formula; space group; system; theory; local magnetic moment on O in the site adjacent to the fault plane [μB]; local magnetic moment on O in the bulk-like region away from the fault [μB]
SiC (silicon carbide); F-43m; substitutional O on the Si sublattice at an anti-phase boundary on (110), after a lateral shift from the ideal structure, charge state 0; r²SCAN; 0.00; 0.01